Simulation summary

When an O dangling bond (backed by one Si) with F in place of the O (charge 0; 3.9 Å into the amorphous SiO2 from the interface; nearest its centre are F at 0.0 Å, Si at 1.6 Å and O at 2.6 Å) in a stack of SiO2 on Si(001) is calculated with PBEsol on HSE06 geometries (remark: atoms' shifts narrowly missed their lab check; one small model of the interface), the initial-state contribution to the defect-induced Si 2p binding-energy shift of an atom 1.6 Å from the defect's center is 0.52 eV, the initial-state contribution to the defect-induced O 1s binding-energy shift ΔEB, averaged over 3 atoms at a distance of 2.6 Å from the defect center is 0.24 eV, the initial-state contribution to the defect-induced O 1s binding-energy shift of an atom 2.9 Å from the defect's center is -0.34 eV, the initial-state contribution to the defect-induced O 1s binding-energy shift ΔEB, averaged over 2 atoms at a distance of 3.3 Å from the defect center is -0.09 eV, the initial-state contribution to the defect-induced Si 2p binding-energy shift of an atom 3.4 Å from the defect's center is -0.14 eV and the initial-state contribution to the defect-induced O 1s binding-energy shift of an atom 3.5 Å from the defect's center is 0.11 eV.